- Ti2NbVO8 (P2/m), +1% biaxial strain in the (001) plane: r2SCAN largest V–ligand distance in the first coordination shell 2.006 Å, lattice strain Δd/d0 of the (001) planes -1.107 %
- Mo2WVSe5Te3 (Pm), at 3 GPa: r²SCAN+D3(BJ) largest V–ligand distance in the first coordination shell 2.657 Å, dilatation ΔV/V -5.927 %
- TaVAl6 (Cmmm): r2SCAN largest V–ligand distance in the first coordination shell 2.825 Å
- YScTi2V2Ir4 (C222), -4.5% biaxial strain in the (001) plane: r2SCAN largest V–ligand distance in the first coordination shell 2.450 Å, lattice strain Δd/d0 of the (001) planes 5.580 %
- V15Fe (Cmmm), at 16 GPa: r2SCAN largest V–ligand distance in the first coordination shell 2.938 Å, dilatation ΔV/V -6.720 %
- BaVAs2O8 (C2/m), +0.5% biaxial strain in the (001) plane: r2SCAN largest V–ligand distance in the first coordination shell 1.952 Å, lattice strain Δd/d0 of the (001) planes -0.283 %
- high-temperature V3O5 (C2/c), at 2.5 GPa: r2SCAN largest V–ligand distance in the first coordination shell 2.128 Å, dilatation ΔV/V -1.099 %
- V3SnO8 (P2), +0.75% biaxial strain in the (100) plane: r2SCAN largest V–ligand distance in the first coordination shell 2.098 Å, lattice strain Δd/d0 of the (100) planes -0.816 %
- Ag2VPO6 (C2/m), +2% biaxial strain in the (100) plane: HSE06 largest V–ligand distance in the first coordination shell 1.674 Å, lattice strain Δd/d0 of the (100) planes -1.199 %
- LaV2O6 (C2/m), +1.5% biaxial strain in the (010) plane: PBEsol largest V–ligand distance in the first coordination shell 1.955 Å, lattice strain Δd/d0 of the (010) planes -0.425 %
- V2ReS6 (Cm), -0.75% uniaxial strain along [010]: r²SCAN+D3(BJ) largest V–ligand distance in the first coordination shell 2.338 Å, mean transverse strain ε_trans 0.167 %